- Cu3AsTe4 (space group I-42m): GGA-PBEsol C33 76.56 GPa, C44 26.61 GPa, VRH Poisson's ratio 0.353, longitudinal sound velocity vl (polycrystalline) 3.734 km/s, S-wave velocity of the polycrystalline material 1.779 km/s, Debye characteristic temperature from elastic data 201.5 K
- Y4RuAg3 (space group P4/mmm): GGA-PBEsol C33 115.5 GPa, C44 39.44 GPa, VRH Poisson's ratio 0.318, longitudinal sound velocity vl (polycrystalline) 4.215 km/s, S-wave velocity of the polycrystalline material 2.179 km/s, Debye characteristic temperature from elastic data 259.5 K
- InAlPAs (space group R3m): GGA-PBEsol C33 131.1 GPa, C44 30.77 GPa, VRH Poisson's ratio 0.283, Vickers hardness HV from an empirical formula 5.309 GPa, longitudinal sound velocity vl (polycrystalline) 5.218 km/s, S-wave velocity of the polycrystalline material 2.871 km/s
- Ge6SSe4Te (space group P3m1): GGA-PBEsol C33 56.39 GPa, C44 36.70 GPa, VRH Poisson's ratio 0.235, longitudinal sound velocity vl (polycrystalline) 3.965 km/s, S-wave velocity of the polycrystalline material 2.333 km/s, Debye characteristic temperature from elastic data 274.0 K
- RbHgInBr6 (space group P312): GGA-PBEsol C33 11.25 GPa, C44 5.04 GPa, VRH Poisson's ratio 0.357, longitudinal sound velocity vl (polycrystalline) 2.037 km/s, S-wave velocity of the polycrystalline material 0.961 km/s, Debye characteristic temperature from elastic data 96.99 K
- Mo2Ru3Al (space group P4/mmm): HSE C33 384.3 GPa, C44 172.8 GPa, VRH Poisson's ratio 0.301, longitudinal sound velocity vl (polycrystalline) 6.635 km/s, S-wave velocity of the polycrystalline material 3.540 km/s, Debye characteristic temperature from elastic data 489.3 K
- Ti3Ru2Ga (space group P4/mmm): GGA-PBEsol C33 199.1 GPa, C44 97.81 GPa, VRH Poisson's ratio 0.319, longitudinal sound velocity vl (polycrystalline) 6.000 km/s, S-wave velocity of the polycrystalline material 3.092 km/s, Debye characteristic temperature from elastic data 422.8 K
- Ti4PtAg (space group P4/mmm): GGA-PBEsol C33 158.6 GPa, C44 93.63 GPa, VRH Poisson's ratio 0.329, longitudinal sound velocity vl (polycrystalline) 5.099 km/s, S-wave velocity of the polycrystalline material 2.576 km/s, Debye characteristic temperature from elastic data 339.9 K
- K2MgGeSe4 (space group I-42m): GGA-PBEsol C33 72.87 GPa, C44 10.49 GPa, VRH Poisson's ratio 0.263, longitudinal sound velocity vl (polycrystalline) 3.293 km/s, S-wave velocity of the polycrystalline material 1.867 km/s, Debye characteristic temperature from elastic data 208.1 K
- MgZrRh (space group P4/nmm): GGA-PBEsol C33 98.63 GPa, C44 67.64 GPa, directionally averaged bare plasma frequency 3.588 eV, unscreened plasma energy in the basal plane 3.986 eV, Drude plasma energy ħω_p along the c axis 2.617 eV, ⟨ρλ⟩ (orientational average) 16.52 10⁻¹⁶ Ω m²
- Ta2FeZn3 (space group R-3m): GGA-PBEsol (remark: not the ground state) C33 303.1 GPa, C44 107.7 GPa, highest Γ-point phonon frequency of the simulation cell 383.0 1/cm, highest spin moment of any atom 1.343 μB, VRH Poisson's ratio 0.264, longitudinal sound velocity vl (polycrystalline) 4.988 km/s
- Na2SrPbCl6 (space group R3): GGA-PBEsol C33 26.30 GPa, C44 10.27 GPa, VRH Poisson's ratio 0.340, longitudinal sound velocity vl (polycrystalline) 3.163 km/s, S-wave velocity of the polycrystalline material 1.559 km/s, Debye characteristic temperature from elastic data 171.2 K
- Ca2AgAlS4 (space group I-42m): GGA-PBEsol C33 63.96 GPa, C44 1.63 GPa, highest Γ-point phonon frequency of the simulation cell 410.7 1/cm, VRH Poisson's ratio 0.454, longitudinal sound velocity vl (polycrystalline) 4.557 km/s, S-wave velocity of the polycrystalline material 1.323 km/s
- CoNi2Al3 (space group P4/mmm): r²SCAN C33 230.9 GPa, C44 142.8 GPa, VRH Poisson's ratio 0.274, longitudinal sound velocity vl (polycrystalline) 7.132 km/s, S-wave velocity of the polycrystalline material 3.977 km/s, Debye characteristic temperature from elastic data 582.9 K
- YLuO3 (space group R32): GGA-PBEsol C33 190.1 GPa, C44 70.04 GPa, VRH Poisson's ratio 0.307, longitudinal sound velocity vl (polycrystalline) 5.724 km/s, S-wave velocity of the polycrystalline material 3.023 km/s, Debye characteristic temperature from elastic data 419.0 K
- In2Se5 (space group I4/m): GGA-PBEsol C33 78.61 GPa, C44 10.53 GPa, VRH Poisson's ratio 0.216, longitudinal sound velocity vl (polycrystalline) 2.855 km/s, S-wave velocity of the polycrystalline material 1.718 km/s, Debye characteristic temperature from elastic data 189.6 K
- titanium orthosilicate (space group I-4): GGA-PBEsol C33 130.8 GPa, C44 34.02 GPa, VRH Poisson's ratio 0.387, longitudinal sound velocity vl (polycrystalline) 8.624 km/s, S-wave velocity of the polycrystalline material 3.704 km/s, Debye characteristic temperature from elastic data 455.6 K
- Ta4C2SiGe (space group P-6m2): HSE C33 366.2 GPa, C44 209.3 GPa, VRH Poisson's ratio 0.273, longitudinal sound velocity vl (polycrystalline) 5.600 km/s, S-wave velocity of the polycrystalline material 3.128 km/s, Debye characteristic temperature from elastic data 431.6 K
- Ag2CuSbTe4 (space group I-42m): GGA-PBEsol C33 60.48 GPa, C44 18.20 GPa, VRH Poisson's ratio 0.399, longitudinal sound velocity vl (polycrystalline) 3.235 km/s, S-wave velocity of the polycrystalline material 1.324 km/s, Debye characteristic temperature from elastic data 143.2 K
- LaPt3P (space group P4mm): GGA-PBEsol C33 296.2 GPa, C44 74.67 GPa, directionally averaged bare plasma frequency 3.727 eV, unscreened plasma energy in the basal plane 3.619 eV, Drude plasma energy ħω_p along the c axis 3.934 eV, ⟨ρλ⟩ (orientational average) 16.57 10⁻¹⁶ Ω m²
- Cu2SnGeP4 (space group I-4): GGA-PBEsol C33 114.9 GPa, C44 30.98 GPa, VRH Poisson's ratio 0.395
- B5N4P (space group I-4m2): GGA-PBEsol C33 642.1 GPa, C44 344.4 GPa, VRH Poisson's ratio 0.145, Vickers hardness HV from an empirical formula 43.97 GPa, longitudinal sound velocity vl (polycrystalline) 14.33 km/s, S-wave velocity of the polycrystalline material 9.236 km/s
- In3SbSe2 (space group I4/mmm): r²SCAN C33 126.1 GPa, C44 20.89 GPa, VRH Poisson's ratio 0.304, longitudinal sound velocity vl (polycrystalline) 3.675 km/s, S-wave velocity of the polycrystalline material 1.951 km/s, Debye characteristic temperature from elastic data 218.7 K
- gallium niobate (space group I-4): r²SCAN C33 52.21 GPa, C44 16.27 GPa, VRH Poisson's ratio 0.279, longitudinal sound velocity vl (polycrystalline) 4.449 km/s, S-wave velocity of the polycrystalline material 2.462 km/s, Debye characteristic temperature from elastic data 279.5 K
- Ti2CoAl3 (space group P4/mmm): HISS C33 217.7 GPa, C44 143.4 GPa, VRH Poisson's ratio 0.194, longitudinal sound velocity vl (polycrystalline) 7.960 km/s, S-wave velocity of the polycrystalline material 4.904 km/s, Debye characteristic temperature from elastic data 664.3 K
- ScBi2InO6 (space group R3): GGA-PBEsol C33 130.1 GPa, C44 42.81 GPa, VRH Poisson's ratio 0.325, longitudinal sound velocity vl (polycrystalline) 4.489 km/s, S-wave velocity of the polycrystalline material 2.284 km/s, Debye characteristic temperature from elastic data 316.9 K
- Zr2CAs (space group P6_3/mmc): GGA-PBEsol C33 291.8 GPa, C44 145.1 GPa, VRH Poisson's ratio 0.291, longitudinal sound velocity vl (polycrystalline) 6.358 km/s, S-wave velocity of the polycrystalline material 3.451 km/s, Debye characteristic temperature from elastic data 455.0 K
- WRu4Al3 (space group P4/mmm): GGA-PBEsol C33 428.3 GPa, C44 119.1 GPa, VRH Poisson's ratio 0.282, longitudinal sound velocity vl (polycrystalline) 6.417 km/s, S-wave velocity of the polycrystalline material 3.538 km/s, Debye characteristic temperature from elastic data 492.4 K
- MgAl2Se4 (space group I-42m): HSE C33 52.12 GPa, C44 21.72 GPa, VRH Poisson's ratio 0.282
- ZnTiTeO6 (space group P312): GGA-PBEsol C33 169.2 GPa, C44 34.68 GPa, VRH Poisson's ratio 0.336, longitudinal sound velocity vl (polycrystalline) 6.054 km/s, S-wave velocity of the polycrystalline material 3.010 km/s, Debye characteristic temperature from elastic data 450.6 K
- Zr4PdAu (space group I422): DFT-LDA C33 236.7 GPa, C44 40.36 GPa, VRH Poisson's ratio 0.400, longitudinal sound velocity vl (polycrystalline) 4.521 km/s, S-wave velocity of the polycrystalline material 1.848 km/s, Debye characteristic temperature from elastic data 231.2 K
- LiAlSnS4 (space group I-4): GGA-PBEsol C33 43.58 GPa, C44 26.45 GPa, VRH Poisson's ratio 0.264, longitudinal sound velocity vl (polycrystalline) 4.035 km/s, S-wave velocity of the polycrystalline material 2.284 km/s, Debye characteristic temperature from elastic data 266.9 K